crystal; space group; functional; ΔE_f [eV atom⁻¹]
InCuPtNi; F4̄3m, #216; r2SCAN meta-GGA; -0.20
Ir₁₂Ca₂P₇; P3̄, #147; r2SCAN meta-GGA; -0.67